Simulation summary

## C4H8N2O2Se [P-1], at 4.5 GPa
HSE06+D3 results
electron effective mass m*: 2.73 m0

## C30H36Br2N2O4 [P-1], at 1 GPa
optB88-vdW results
electron effective mass m*: 3.19 m0

## B5AlN4P2 [R3], -0.5% biaxial strain in the (0001) plane
GGA-PBEsol results
electron effective mass m*: 0.76 m0

## Li2SiSO6 [R3]
GGA-PBEsol results
electron effective mass m*: 0.97 m0

## AlGa2PAs2 [Imm2]
r2SCAN meta-GGA results
remark: doubtful
electron effective mass m*: 0.36 m0

## Ga8P7Sb [I-42m], +0.8% biaxial strain in the (001) plane
TPSS results
electron effective mass m*: 0.15 m0

## SbS2 [C2/m]
HSE06+D3 results
electron effective mass m*: 0.34 m0

## C3H20N4O10 [Fmm2], at 1 GPa
r2SCAN+D3(BJ) results
electron effective mass m*: 0.63 m0

## KLaHfTiO6 [F-43m]
DFT-LDA results
remark: doubtful
electron effective mass m*: 0.58 m0

## TiInAuCu2Se4 [P-42m]
HSE06 hybrid DFT results
electron effective mass m*: 0.94 m0

## ZnPbTe2 [R3m], -1% biaxial strain in the (0001) plane
SG4 results
electron effective mass m*: 0.34 m0

## CH3Cl3Sn [Pnma], at 3 GPa
r2SCAN+D3(BJ) results
electron effective mass m*: 0.70 m0

## Mo4SeTe7 [P3m1], -3.6% biaxial strain in the (0001) plane, other dimensions held
GLLB-SC results
electron effective mass m*: 0.46 m0

## C5H5FBrN [P21/m], at 3 GPa
rVV10 results
electron effective mass m*: 1.48 m0

## Cd2BiPS6 [Cmc21]
AK13 results
electron effective mass m*: 0.80 m0

## Ga2ScN3 [Amm2]
GGA-PBEsol results
electron effective mass m*: 0.14 m0

## EuFCl [P4/nmm], +2% uniaxial strain along [001], other dimensions held
PBEsol+SOC results
remark: doubtful: the gap is so narrow that the bands may be inverted
electron effective mass m*: 1.03 m0

## BaCdAsF [P4/nmm], +1.5% uniaxial strain along [001]
PBEsol+D3(BJ) results
electron effective mass m*: 0.25 m0

## C18H16N2S4 [P-1]
HSE06+D3 results
electron effective mass m*: 1.04 m0

## chalcopyrite AgAlS2 [I-42d]
PBEsol+D3(BJ) results
electron effective mass m*: 0.22 m0

## HgLi2SiS2Se2 [Fmm2]
HSE06 hybrid DFT results
electron effective mass m*: 0.22 m0

## CdCuNaS2 [P3m1], at 1.5 GPa
TASK results
electron effective mass m*: 0.27 m0

## GaB3NPAs2 [Cm]
r2SCAN meta-GGA results
electron effective mass m*: 0.45 m0

## AgCa2LiCl6 [R3], +2% biaxial strain in the (0001) plane
AM05 results
electron effective mass m*: 0.53 m0

## C5H8Te3 [C2/c]
rVV10 results
electron effective mass m*: 0.75 m0